a single gas-phase pair of neutral Mg and Sc atoms (energies in the center-of-mass system, collision at zero impact parameter, lowest state found) was studied in scalar-relativistic PBE0 (remark: not checked against measurements), where its distance of closest approach (at 1000 eV) equals 0.4187 Å and its distance of closest approach (at 3000 eV) equals 0.2595 Å.

Within ωB97M-V//PBE0-D3(BJ), the gas-phase reaction SeI2 + NH3 → SeI(NH2) + HI (remark: not checked against measurements) is found to have a reaction enthalpy at 298 K of 62.7 kJ/mol, a Gibbs energy of reaction at 298 K and 1 bar of 63 kJ/mol, a Gibbs energy of reaction at 500 K and 1 bar of 63 kJ/mol and a Gibbs energy of reaction at 700 K and 1 bar of 62 kJ/mol.

Within rev-vdW-DF2//r²SCAN+rVV10, the reaction O-H* + RuO4 → O-RuO3(OH)* on α-cristobalite SiO2(101) with 4.9 single silanols per nm² (1.63 nm² cell) (remark: r2SCAN+rVV10 missed its lab check on barriers) is found to have an activation barrier (from the adsorbed state) of 1.22 eV and a transition-state energy (relative to the separated reactants) of 0.89 eV.

polar orthorhombic (Pca21) Hf0.5Zr0.5O2 with Sb on 12.5% of the cation sites and compensating vacancies on 3.12% of the O sites (stress-free, one quasi-random Hf14Zr14Sb4O62 cell, single domain, axis 1 the long one and 3 along the polarization as counted from fluorite) was studied in r²SCAN+rVV10, where its clamped-ion elastic constant C33 equals 410 GPa.

Within r2SCAN meta-GGA, a Ga atom (with a share of the trapped electrons; neighbours O at 1.89, 1.90 and 1.96 Å; nearest metal Ga at 2.49 Å; 2.37 Å from the defect) at interstitial H (charge -1; as a hydroxyl; nearest metals Zn at 2.3 Å, Ga at 2.4 Å, Ga at 2.4 Å, In at 2.8 Å and In at 3.2 Å) in amorphous In-Ga-Zn oxide (In:Ga:Zn = 1:3:2) (remark: not checked against measurements; a learned potential made the glass; metals trap two of the electrons, and in HSE06 such forms are almost never as stable as charge +1; includes a lasting rearrangement of the glass; without the cell's charged background, about 0.2 eV higher per unit of positive charge; with the core hole its sign may differ) is found to have an initial-state Ga 1s binding-energy shift (relative to its element's mean in the defect-free film) of 0.51 eV and an initial-state Ga 1s binding-energy shift (relative to the same atom without the defect) of 0.45 eV.

Within HSE06 hybrid DFT, oxygen vacancy in amorphous In–Ga–Zn–O (In:Ga:Zn = 4:1:1) (mean over 4 sampled sites with 3 In + 1 Zn around O, Fermi level at the conduction band bottom, relative to ½O2) (remark: a learned potential made the glass; not checked against measurements; some of its traps are shallow in r2SCAN, and may ionise in a larger cell) is found to have a formation energy (charge 0) of 3.53 eV.

Hydrogen trapped by the titanium vacancy in CTi (space group No. 225) (H with 5 Ti in its coordination shell, host C pushed out of the lattice sites, energy to create the vacancy included, H supplied by H2 gas, Ti removed to a pure Ti reservoir) was studied in PBEsol on rescaled r²SCAN geometries (remark: not checked against measurements), where its solution energy (without zero-point energy) equals 4.92 eV and its solution energy (with zero-point energy from r2SCAN) equals 4.96 eV.

Within r²SCAN+rVV10, brookite (TiO2)_8 containing 7 substitutional Ge at Ti positions (one special quasirandom structure, stress-free) (remark: this method missed its lab check; these methods wrongly put other TiO2 phases below rutile; the brookite cell's phonons weren't tested) is found to have an energy relative to the rutile phase of 159.2 meV per formula unit.

the SiF2Cl⁺ + I + 2e⁻ channel in electron ionization of gaseous SiF2ClI was studied in ωB97M-V//ωB97X-D3(BJ) (remark: not checked against measurements), where its thermochemical threshold energy at 0 K equals 11.73 eV.

Within PBEsol on HSE06+D3(BJ) geometries, an O dangling bond (backed by three Hf) (charge -1; 2.0 Å into the amorphous HfO2 from the interface; nearest its centre are O at 0.0 Å, Hf at 2.2 Å and Hf at 2.2 Å) in a stack of a-HfO2 on monolayer WS2 (remark: atoms' shifts narrowly missed their lab check; one small model of the interface) is found to have an initial-state S 2p binding-energy shift caused by the defect (one atom 3.8 Å from the defect's centre) of -0.23 eV.

Within RPBE, a single Pd adatom on TiN(111), with a full layer of NH in the places of the next N (unreacted with the surface) (remark: the same calculation in r2SCAN+rVV10 missed its lab check; an idealized termination) is found to have a binding energy against the free atom (positive if bound) of 0.53 eV.

Within r²SCAN + Boltzmann transport with electron-phonon scattering, FeB-type SiZr (cell edges ordered b < c < a) (remark: this method missed its lab check) is found to have a phonon-limited resistivity at 295 K (along a) of 19.6 μΩ cm, a phonon-limited resistivity at 295 K (along b) of 20.1 μΩ cm, a phonon-limited resistivity at 295 K (along c) of 18.7 μΩ cm, a phonon-limited resistivity at 295 K (from the conductivity's mean over directions) of 19.4 μΩ cm and an electron mean free path at 295 K, as ρλ over the phonon-limited resistivity of 15.9 nm.

Within HSE06 on r²SCAN+rVV10 geometries, calcium- and zirconium-codoped wurtzite AlN, with 8.33% and 8.33% of cation sites occupied, respectively (stress-free, one Al40Ca4Zr4N48 SQS, most favourable unconstrained ferroelectric reversal path identified in a cell of 48 f.u.) (remark: not checked against measurements) is found to have a switching barrier of 67.7 meV per formula unit.

Within r2SCAN meta-GGA, nitrogen impurity on a silicon site at a pure-edge Lomer dislocation in Si (space group No. 227) (Burgers vector 1/2⟨110⟩, line along ⟨110⟩, glide plane (001), core structure: 5/7 ring, one defect per 15.4 Å of line) (remark: this method missed its lab check; the crystal between the cell's cores is strongly sheared) is found to have a binding energy to the dislocation (positive if they attract, Fermi level 0.21 eV above the valence band) of 2.42 eV and a binding energy to the dislocation (positive if they attract, Fermi level 0.54 eV above the valence band) of 2.09 eV.

Within r²SCAN on r²SCAN+rVV10 geometries, an F atom (bonded to N; one of 2 alike) of intact adsorbed NF2 on bare Cu(111) (coverage 1.14 per nm²) is found to have a Bader charge of F (ground state) of -0.38 e, a Bader charge of F (with the core hole, counting its charge) of 0.08 e, an adsorbate's gain of Bader electrons with the core hole (which overstates the charge transfer) of 0.68 and a range of the initial-state F 1s shifts over the like atoms (highest less lowest) of 0.12 eV.

interfacial B in the Mo(110)/N-TiN(111) coincidence interface (N-terminated TiN) (1 solute per 0.98 nm², 14:13 surface unit cell match, twist angle 0.8°, TiN strain 0.2% and -2.7%) was studied in DFT (PBEsol) (remark: the same calculation in r2SCAN missed its lab check; an idealized interface, with no sites tried inside the TiN; the fracture surfaces are metastable), where its Rice-Wang change in the work of separation per solute atom (negative if embrittling) (solute on the TiN fracture surface) equals -3.05 eV.